Calculated properties

At the r2SCAN level, YIn [Cmcm] shows a calculated density of 5.97 g/cm3, a formation energy ΔEcp relative to the most competing phases of -16 meV atom⁻¹, a cohesive energy per atom of 3.88 eV atom⁻¹ and a DOS(EF) of 0.62 per eV per atom.